Computed values

SevenNet-l3i5+D3(BJ) (machine-learned potential) run on TaNbO2Br4I2 in Cm (remark: doubtful: the cell and its end members may not have kept one structure) finished: mixing enthalpy with respect to C2/m NbOBr2I and C2/m TaOBr2I = -0.362 meV/atom
DFT (LDA) run on tetragonal SrHfO3 in I4/mcm, (110) plane strained biaxially by -0.75% finished: computed bandgap = 3.97 eV; vs experiment: unstrained SrHfO3 (cubic perovskite, Pm-3m): band gap = 6.1 eV
DFT-PBEsol run on Ag4CuNCl2 in Immm (remark: without LO-TO splitting) finished: top zone-centre optical mode = 810 cm⁻¹
DD-RSH-CAM run on CrF6 in R-3, at 1 GPa finished: computed bandgap = 5.46 eV
DFT-PBEsol run on SnSi3 in Cmcm, -1% biaxial strain in the (001) plane finished: computed bandgap = 0.00 eV
DFT-PBEsol run on ZrV3 in Fm-3m finished: Debye temperature from elastic wave velocities = 263.3 K
MACE-MPA-0 (machine-learned potential) run on Ca2LaO3 in P-3m1 finished: lowest q = 0 optical phonon frequency ν_opt (minus sign if imaginary) = 89.93 cm⁻¹
DFT-r2SCAN run on Ag2TaAsO6 in P-1 finished: atomic volume = 14.4 Å³/atom
DFT-HSE06 run on Ga4NAs3 in Pmm2 (remark: without LO-TO splitting) finished: top zone-centre optical mode = 555 cm⁻¹
PET-OMat-S+D3(BJ) (machine-learned potential) run on Na2PtI6 in R-3, -3% uniaxial strain along [11-20] finished: atomic volume = 33.1 Å³/atom
DFT-PBEsol run on LaInSeS in Pm, in the unit cell of LaAlSeS finished: lowest q = 0 optical phonon frequency ν_opt (minus sign if imaginary) = 49.29 cm⁻¹
DFT-PBEsol run on ZrPtNi4 in F-43m finished: formation energy = -0.52 eV atom⁻¹